Within DFT-PBEsol, ordered Sn₀.₂₅Ge₀.₂₅Si₀.₅O₂ [P1] (remark: doubtful) is found to have an orientationally averaged effective hole mass (harmonic average) of 3.247 m0.

cubic LaAlO3 [Pm-3m] was studied in PBE+D3(BJ) (remark: doubtful), where its orientationally averaged effective hole mass (harmonic average) equals 0.914 m0.

Within DFT-r2SCAN, Al1 C3 In1 N6 [R3c] (keeping the InGaC₃N₆ lattice) is found to have an orientationally averaged effective hole mass (harmonic average) of 1.579 m0.

O6 Pb1 Sn2 Sr1 [P4/mmm] was studied in DFT-r2SCAN (remark: doubtful), where its orientationally averaged effective hole mass (harmonic average) equals 1.341 m0.